GaAs (F$\bar{4}$3m), ordered Ge-for-Ga substitution (1 per 8 Ga sites), neutral Ga$_7$GeAs$_8$ supercell, space group F$\bar{4}$3m, (111)[11$\bar{2}$] shear, all other stress components relaxed by DFT-r2SCAN -> stored elastic energy under 21% shear deformation 63.4 meV atom⁻¹, stored elastic energy under 24.5% shear deformation 84.9 meV atom⁻¹, stored elastic energy under 28% shear deformation 108.9 meV atom⁻¹, stored elastic energy under 31.5% shear deformation 134.8 meV atom⁻¹, stored elastic energy under 35% shear deformation 162.3 meV atom⁻¹, stored elastic energy under 38.5% shear deformation 190.8 meV atom⁻¹